According to Eliashberg theory (on r²SCAN's linear response, with PBEsol's spin-orbit correction), Ti2Ta2C3Cl2 (P-3m1) (spin-orbit: if heavy) has a coherence length without defects in r2SCAN, with any correction for spin-orbit coupling of 46 nm, a spread of the superconducting gap over the Fermi surface in r2SCAN, with any correction for spin-orbit coupling of 34 % and a product of λ and the phonons' mean square energy in r2SCAN, with any correction for spin-orbit coupling of 928 meV².

At the Eliashberg theory (on r²SCAN's linear response, with PBEsol's spin-orbit correction) level, WH2 (#186) (spin-orbit: if heavy) shows a coherence length without defects in r2SCAN, with any correction for spin-orbit coupling of 330 nm, a spread of the superconducting gap over the Fermi surface in r2SCAN, with any correction for spin-orbit coupling of 20 % and a product of λ and the phonons' mean square energy in r2SCAN, with any correction for spin-orbit coupling of 1374 meV².

According to Eliashberg theory (on r²SCAN's linear response, with PBEsol's spin-orbit correction), Sr2Ir (#225) (spin-orbit: if heavy) has a coherence length without defects in r2SCAN, with any correction for spin-orbit coupling of 1011 nm and a product of λ and the phonons' mean square energy in r2SCAN, with any correction for spin-orbit coupling of 42 meV².

At the Eliashberg theory (on r²SCAN's linear response, with PBEsol's spin-orbit correction) level, In6Te5 (R-3m) (spin-orbit: if heavy) shows a coherence length without defects in r2SCAN, with any correction for spin-orbit coupling of 164 nm, a spread of the superconducting gap over the Fermi surface in r2SCAN, with any correction for spin-orbit coupling of 32 % and a product of λ and the phonons' mean square energy in r2SCAN, with any correction for spin-orbit coupling of 52 meV².

According to Eliashberg theory (on r²SCAN's linear response, with PBEsol's spin-orbit correction), Sn3AsTe2 (#164) (spin-orbit: if heavy) has a coherence length without defects in r2SCAN, with any correction for spin-orbit coupling of 128 nm, a spread of the superconducting gap over the Fermi surface in r2SCAN, with any correction for spin-orbit coupling of 33 % and a product of λ and the phonons' mean square energy in r2SCAN, with any correction for spin-orbit coupling of 83 meV².

At the Eliashberg theory (on r²SCAN's linear response, with PBEsol's spin-orbit correction) level, Hf3ZnN (#63) shows a coherence length without defects in r2SCAN, with any correction for spin-orbit coupling of 365 nm, a product of λ and the phonons' mean square energy in r2SCAN, with any correction for spin-orbit coupling of 240 meV² and a logarithmic mean energy of the phonons that couple in r2SCAN, with any correction for spin-orbit coupling of 15.1 meV.

According to Eliashberg theory (on r²SCAN's linear response, with PBEsol's spin-orbit correction), NbPo3 (#63) (spin-orbit: if heavy) has a coherence length without defects in r2SCAN, with any correction for spin-orbit coupling of 396 nm and a product of λ and the phonons' mean square energy of 91 meV².

At the Eliashberg theory (on r²SCAN's linear response, with PBEsol's spin-orbit correction) level, Li5Pt2Ge4 (#164) (spin-orbit: if heavy) shows a coherence length without defects in r2SCAN, with any correction for spin-orbit coupling of 568 nm and a product of λ and the phonons' mean square energy in r2SCAN, with any correction for spin-orbit coupling of 166 meV².